Calculated properties

optB86b-vdW run on WMoS₃Se, 2D sheet finished: effective mass of electrons = 0.42 m₀
rev-vdW-DF2 run on rhombohedral V₂Se₃SH₂ in R3m finished: effective mass of electrons = 0.87 m₀